DFT results

Compound  Space group  Case  Theory  Remark  Result  measured
monoclinic LaHO2  No. 11  -  MACE-MPA-0 (machine-learned potential)  -  mean atomic volume 14 Å³/atom  -
iron(II) iodide  -  ultrathin sheet, parallel-stacked bilayer, I on top of I  r²SCAN  -  net spin moment 1.3 Bohr magnetons per atom  -
tetragonal Li2InAs  No. 123  -  PBE+D3  -  mean atomic volume 17 Å³/atom  -
trigonal Y2Ag2MgSn  No. 156  superlattice with 1/1 periodicity  r²SCAN  -  theoretical energy gap 0.0 eV  -
wurtzite gallium antimonide  No. 186  -  PET-OMat-S (machine-learned potential)  -  formation energy -0.1 eV/atom  GaSb (F-43m): formation enthalpy = -41.84 kJ/mol (298 K)
orthorhombic Cd3STeSe  No. 25  superlattice with 1/1 periodicity  PBEsol  -  average nearest-neighbor distance around Te (CN = 4) 2.781 angstrom  -
orthorhombic FeCoB2  No. 31  -  PBEsol  doubtful: it includes the strain energy of another functional's geometry  formation energy -0.4 eV/atom  -
trigonal MnCdSn2N2P2  No. 156  superlattice with 1/1 periodicity  LAK  -  N(E) within ~0.4 eV of EF 0.376 states/eV per atom; spin polarisation in the vicinity of the Fermi level -0.48 %; maximum spin magnetic moment on a single atom 3.052 μ_B  -